Simulation summary

[HSE06] RbPb₂PBr₂ (No. 187), Ge_{P} center, 1/4 substitution (remark: doubtful): net spin moment of the cell = 0.500 μB, largest spin moment on one atom = 0.120 μB